Computed values

diamond cubic Si (Fd3̄m), Zrᵢ, net charge 0, S = 1 spin state, roughly trigonal (C_3v) by r2SCAN on HSE06 geometries (remark: the ground state is unsure; not fully relaxed) → net spin on all the Si atoms 1.47 electrons, net spin on all the Zr atoms 0.53 electrons